{"formula": "vacancy on the Ge site near the interface of SiO2 and relaxed Si0.25Ge0.75 (001)", "case": "2.1 Å into the Si0.25Ge0.75 from interface 2, at a site bonded to 2 Ge + 2 Si", "xc": "DFT-HSE06", "remark": "one site in one model; the carrier is trapped on other atoms nearby; not converged with the cell's size; this method missed its lab check", "U_eff (q = 0) [eV]": 0.42, "U_eff (q = -1) [eV]": 0.40}
{"formula": "gaseous WF2Cl3", "case": "name: trichlorodifluorotungsten", "xc": "binary-encounter-Bethe (BEB) theory on G0W0 levels//ωB97X-D3(BJ)", "remark": "not checked against measurements", "electron-impact ionization rate constant (Maxwellian EEDF, T_e = 2 eV) [m³/s]": 2.7e-16, "electron-impact ionization rate constant (Maxwellian EEDF, T_e = 3 eV) [m³/s]": 2.6e-15, "electron-impact ionization rate constant (Maxwellian EEDF, T_e = 5 eV) [m³/s]": 1.9e-14, "electron-impact ionization rate constant (Maxwellian EEDF, T_e = 10 eV) [m³/s]": 1.1e-13}